First-principles data

According to r2SCAN+rVV10, a freestanding Hf0.5Zr0.5O2 membrane with (-111) faces and 6 cation layers, derived from the monoclinic P21/c polymorph (Hf and Zr in alternate planes, bare, doped with 1 N for O and 1 F for O per 44 Å² cell, dopants in the middle layers) (remark: not checked against measurements) has a N dopant solution energy vs. HF and NH3 taken in and H2O expelled of 1.709 eV per N and a doping-induced change in vacuum-level offset (absolute value) of 0.15 eV. At the PBEsol on r2SCAN+rVV10 geometries level, a free-standing (0001) film of 6 cation layers cut from hexagonal (P-3m1) La2O3 (indexed on a 3.9 × 3.9 × 6.1 Å cell, 2×2 cell, bare, doped with 2 N for O and 1 O vacancy per 53 Å² cell, dopants in the second cation layer) (remark: not checked against measurements) shows a N dopant formation energy with NH3 as the source and H2O as the sink of 3.628 eV per N and an E_vac offset change vs. undoped film (dopant-side face − far face) of -0.42 eV. At the one-shot HSE06 on r2SCAN+rVV10 orbitals and geometries level, a free-standing (101) film of 6 cation layers cut from tetragonal (P42/nmc) ZrO2 (indexed on a 3.6 × 3.6 × 5.2 Å cell, with 2 H2O taken up on each face, doped with 2 N for O and 1 O vacancy per 45 Å² cell, dopants in the second cation layer) (remark: not checked against measurements; includes a lasting rearrangement of the host) shows a N dopant formation energy with NH3 as the source and H2O as the sink of 2.360 eV per N. According to one-shot HSE06 on r2SCAN+rVV10 orbitals and geometries, a free-standing (110) film of 6 cation layers cut from rutile (P42/mnm) TiO2 (2×1 cell, bare, doped with 1 N for O and 1 F for O per 38 Å² cell, dopants in the second cation layer) (remark: not checked against measurements) has a N dopant solution energy vs. HF and NH3 taken in and H2O expelled of 1.508 eV per N. According to LDA on r2SCAN+rVV10 geometries, a freestanding HfO2 membrane with (111) faces and 6 cation layers, derived from the monoclinic P21/c polymorph (bare, doped with 2 N for O and 1 O vacancy per 49 Å² cell, dopants in the outermost cation layer) (remark: not checked against measurements) has a N dopant formation energy with NH3 as the source and H2O as the sink of 2.636 eV per N and an E_vac offset change vs. undoped film (dopant-side face − far face) of -0.66 eV.